Ti₄ZnGaC₂ (space group P-6m2) | r²SCAN | density 5.33 g/cm^3
C₅H₁₆CrN₂O₄ (space group P-1) | r2SCAN+rVV10 | chromium electric field gradient (Vzz) 0.62 ×10²¹ V/m² | η of the EFG at Cr 0.59 | unsigned quadrupole coupling constant (QCC) of Cr 2.26 MHz | maximum chromium nuclear quadrupole resonance (NQR) frequency 1.19 MHz
Mg₈RuSn₂ (space group Immm) | r²SCAN | interband contribution to ε2 at 0.5 eV 44 | interband contribution to ε2 at 0.75 eV 27 | interband contribution to ε2 at 1 eV 22 | interband contribution to ε2 at 1.25 eV 21 | interband contribution to ε2 at 1.5 eV 25 | interband contribution to ε2 at 2 eV 35
Y₃Pd₇As₄ (space group C2/m) | r²SCAN | interband contribution to ε2 at 0.5 eV 49 | interband contribution to ε2 at 0.75 eV 32 | interband contribution to ε2 at 1 eV 25 | interband contribution to ε2 at 1.25 eV 22 | interband contribution to ε2 at 1.5 eV 18 | interband contribution to ε2 at 2 eV 14
Li₂Ba₂UN₄ (space group C2/m) | r²SCAN | me* (DOS) 4.4 m_0 | effective density of states at the conduction band edge at 300 K 2.3e+20 cm⁻³ | energy separation between the two lowest conduction bands 0.01 eV | mh 1.4 m_0 | mdh* 1.9 m_0 | 300 K effective density of valence-band states NV 6.8e+19 cm⁻³
YBiO₂S (space group P2₁/m) | r²SCAN | yttrium electric field gradient (Vzz) 4.10 ×10²¹ V/m² | η of the EFG at Y 0.18 | bismuth electric field gradient (Vzz) -28.2 ×10²¹ V/m² | η of the EFG at Bi 0.26 | unsigned quadrupole coupling constant (QCC) of Bi 288 MHz | maximum bismuth nuclear quadrupole resonance (NQR) frequency 47.7 MHz
La12Ni6In (space group Im-3) | r²SCAN | average Bader volume of La 28.7 Å3 | average Bader volume of Ni 23.0 Å3 | average Bader volume of In 45.7 Å3
NaCu₂UBr₈ (space group P-1) | r2SCAN+U | me* (10° from a*) 5.1 m_0 | conduction-band effective mass at 8° from [01−1] 8.5 m_0
SrAgFe₂Cl₈ (space group C2/m) | r2SCAN+U+rVV10 shifted to the HSE06 gap | calculated blueshift of the absorption onset from the bandgap 0.43 eV | absorption threshold for vertical transitions at α = 10 μm⁻¹ 1.97 eV | ideal solar cell efficiency η (thickness L = 0.5 μm, direct absorption) 22.2 %
YSc₂AlO (space group P4/mmm) | r²SCAN | atomic volume 18.2 Å³ per atom
Hf₃ZrO₈ (space group I-42m) | r²SCAN | modulus of rigidity 63.0 GPa | Young's modulus 171 GPa | Poisson's ratio (μ) 0.36 | density 9.37 g/cm^3 | bulk modulus 189 GPa | Ranganathan–Ostoja-Starzewski anisotropy index 7.5
MgCrN₂ (space group P6₃/mmc) | r²SCAN | distance between the nearest chromium and nitrogen atoms 2.00 Å | distance between the nearest magnesium and nitrogen atoms 2.12 Å